{"formula": "AgLi2SbS4", "sg": "I-4", "xc": "HSE", "calculated E_g [eV]": 2.48}